PBEsol run on In₂GaBSb₂P₂ (Pmm2, orthorhombic) finished: E_f = 0.10 eV atom⁻¹
r2SCAN run on ZrAuSn2 (P4/mmm) finished: E_f = -0.31 eV atom⁻¹
BLYP run on CsSiSe₃ (P1̄, triclinic) (remark: doubtful: it includes the strain energy of another functional's geometry) finished: E_f = -0.73 eV atom⁻¹
LAK run on SrNiP (P6̄m2, hexagonal) finished: E_f = -0.86 eV atom⁻¹
r2SCAN run on HfTi₂Au₉ (P3̄m1, trigonal) finished: E_f = -0.17 eV atom⁻¹
r²SCAN+rVV10 run on Nb₂MoCo (P4/mmm, tetragonal) (remark: doubtful: it includes the strain energy of another functional's geometry) finished: E_f = -0.10 eV atom⁻¹
r²SCAN+SOC run on Au₅Ag (P6̄2m, hexagonal) finished: E_f = -0.03 eV atom⁻¹
PBEsol run on Sc2AsS (P63/mmc) finished: E_f = -1.71 eV atom⁻¹
MS0 run on SnTiSe2Te2 (P2/m) (remark: doubtful: it includes the strain energy of another functional's geometry) finished: E_f = -0.53 eV atom⁻¹
HSE06 run on Li₂MgH₄ (I4/mmm, tetragonal) (remark: doubtful: it includes the strain energy of another functional's geometry) finished: E_f = -0.21 eV atom⁻¹
HSE06 run on ZrW₃Ge₂ (I4mm, tetragonal) (remark: doubtful: it includes the strain energy of another functional's geometry) finished: E_f = -0.04 eV atom⁻¹
r²SCAN+rVV10 run on Pt₃CdO₆ (Cmmm, orthorhombic) (remark: doubtful: it includes the strain energy of another functional's geometry) finished: E_f = -0.88 eV atom⁻¹
PBEsol run on Zr₂HfN (P6₃/mmc, hexagonal) finished: E_f = -0.96 eV atom⁻¹
r2SCAN run on K₃VSe₄ (I4̄3m, cubic) finished: E_f = -1.22 eV atom⁻¹
optB88-vdW run on NbTe₂Cl₂ (C2/m, monoclinic) finished: E_f = -0.89 eV atom⁻¹
RPA@r²SCAN run on tetrachlorosilane (I4̄2m, tetragonal) finished: E_f = -1.43 eV atom⁻¹
SCAN+rVV10 run on 3R-gallium(II) selenide finished: E_f = -0.61 eV atom⁻¹; vs experiment: GaSe (phase not stated): formation enthalpy = -161.2 kJ/mol
rev-vdW-DF2 run on Hf₄SiC₂As (P6̄m2, hexagonal) finished: E_f = -1.00 eV atom⁻¹
PET-OMat-S (machine-learned potential) run on Cs₂Ag₂ThS₄ (C2/m, monoclinic) finished: E_f = -1.20 eV atom⁻¹
PBEsol run on KAgSnF₆ (P312, trigonal) finished: E_f = -2.28 eV atom⁻¹
PET-OMat-S (machine-learned potential) run on Y₄Rh₃Pd (P4/mmm, tetragonal) finished: E_f = -0.85 eV atom⁻¹
BEEF-vdW run on LuMn₂O₆ (P3̄1m, trigonal) finished: E_f = -2.18 eV atom⁻¹
PBEsol run on SrLaLiSSe₂ (Cmcm, orthorhombic) finished: E_f = -1.87 eV atom⁻¹
r2SCAN run on Mg₂Sc₂Au₄B (I4/mmm, tetragonal) finished: E_f = -0.39 eV atom⁻¹